* Mg3Au (space group P-3c1), (10-10) surface, ending in Mg over MgAu: r²SCAN specific surface energy 0.95 J/m2
* Cu<sub>2</sub>AgPS<sub>4</sub> (space group I-42m, #121), Cl substitutional on S (Cl<sub>S</sub>): HSE06 (remark: further charges may be stable) (-1/+1) transition level above the valence band 1.15 eV, (-1/+1) transition level below the conduction band 1.38 eV